Computed values

* Rb3CoO2 [Pnma, no. 62]: r²SCAN shear modulus 8.7 GPa, E-modulus 23.5 GPa, Poisson ratio (ν) 0.35, ρ_calc 3.94 g/cm^3, bulk modulus 25.4 GPa, universal anisotropic index 0.24